B4Co2Mo [Immm], (100) surface plane, 6.0 Å film; DFT (LDA); WF: 5.53 eV
BGe2V [P3m1], (11-20) surface plane, 7.2 Å film; DFT-PBEsol; WF: 4.67 eV
NiY, thin (001)-oriented layer, about 11 Å thick, with Al for the outermost Ni; PW91; WF: 3.10 eV
titanium nitride (TiN), (110) surface plane, 5.9 Å film; DFT-PBE; WF: 3.26 eV [measured: TiN (Fm-3m): work function = 4.7 eV]
As [Cmce], sheet, 3 layers; DFT (LDA); WF: 4.55 eV [measured: As (R-3m): work function = 4.9 eV (photoelectric)]
ordered W0.5Mo0.5Si2 [P4/mmm], (110) surface plane, 9.0 Å film; optB88-vdW; WF: 4.45 eV
CoGeNiSi [Pmc21], (010) surface plane, 17.5 Å film; DFT-PBEsol; WF: 4.40 eV
CsCl-type TiZn, (110) surface plane, 10.9 Å film; revTPSS; WF: 4.24 eV
NiPdSi2 [Pmn21], (100) surface plane, 8.5 Å film; DFT-PBEsol; WF: 4.80 eV
Nb2WMo2 [C2/m], (001) surface, 8.2 Å film; DFT-PBEsol; WF: 3.95 eV
α-titanium [P63/mmc], (11-20) surface plane, 4.3 Å film; DFT (LDA); WF: 2.85 eV [measured: Ti (P63/mmc): work function = 4.33 eV (clean surface in vacuum)]
CoMo2S4 [C2/m], (100) surface plane, 16.6 Å film; DFT-PBEsol; WF: 3.89 eV
HfSTe [P3m1], ultrathin sheet, 3 layers; PBE+D3(BJ) (remark: doubtful); WF: 4.63 eV
GeNiPdSi [Pmm2], (110) surface plane, 9.3 Å film; DFT-r2SCAN; WF: 4.76 eV
anti-CdI2-type dititanium oxide, (11-20) surface plane, 8.9 Å film; DFT-PBE; WF: 3.18 eV
hexagonal tantalum disilicide, (0001) surface plane, 11.0 Å film; DFT-PBE; WF: 4.20 eV [measured: TaSi2 (P6222): work function = 4.71 eV (298 K)]